DFT results

r²SCAN+rVV10 predicts that one Pb atom on free-standing monolayer 1H-MoS2 with two S vacancies, one in each face and as close as they can be (where it lands) has a Bader charge of Pb of 0.63 e, a Hirshfeld moment of Pb of 0.00 μB, a net spin moment of 0 μB and a shortest Pb-Mo distance of 3.04 Å.